Zr3Pd4SbPAs2 (space group Fmm2)
functional: rSCAN
remark: doubtful: it includes the strain energy of another functional's geometry
formation energy referenced to the I-42m phases of Zr3Pd4Sb2As2 and Zr3Pd4P2As2: 9.660 meV atom⁻¹